DFT results

formula, system, theory, remark, result
electron-impact ion-pair formation from gas-phase SnCl(NH2)3 giving Sn(NH2)3⁺ and Cl⁻, -, r2SCAN-D4//ωB97X-D3(BJ), not checked against measurements; a structure keeps a stray imaginary mode, minimum energy thermochemically required for the reaction at 0 K 7.00 eV
Si(001)-(2×1):Cl, "reaction SiH4(g) + Cl* → H* + SiH3Cl(g) (exchange with a surface group; the two bonds swap partners) at a surface Si atom, 2.36 nm² cell", RPBE//r2SCAN+rVV10, not checked against measurements; includes a rearrangement after desorption, "energetic span δE, max(Ej − Ei) with state j after state i, desorption included 2.13 eV"
bare W(110), "trimethylaluminium adsorbed on a full inhibitor layer of aniline (bound by aniline → C6H6N* + ½ H2; 2.0 per nm²), less one molecule per cell,, 1.48 nm² cell", r2SCAN+rVV10, -, "nearest-neighbor distance from the molecule's Al to surface W 2.67 Å; z(Al, precursor) − z(top heavy atom, undisturbed layer) -0.2 Å"
OH-terminated amorphous SiO2 (4.1 OH nm⁻²), "reaction C3H9Si* + H2 → C3H10Si + H* at a full inhibitor layer of (diethylamino)trimethylsilane (bound by SiMe3(NEt2) + H* → SiC3H9* + C4H11N; 2.8 per nm²), 1.45 nm² cell, gas at 10 Pa", transition-state theory on r2SCAN+rVV10, this method missed its lab check on layers' densities and losses; one patch of a glass that a learned potential made; the slab has a lower form, "activation energy of the reaction from the adsorbed state, from the local Arrhenius slope at 250 °C 2.45 eV; log10 of the frequency factor for reaction of the adsorbed molecule in s⁻¹ at 250 °C 9.0; log10 of the forward rate constant from the adsorbed state (s⁻¹) at 250 °C -14.6; base-10 logarithm of the reverse rate coefficient in s⁻¹ at 250 °C -3.0; log10 of the reaction probability per surface collision at 250 °C -26.3"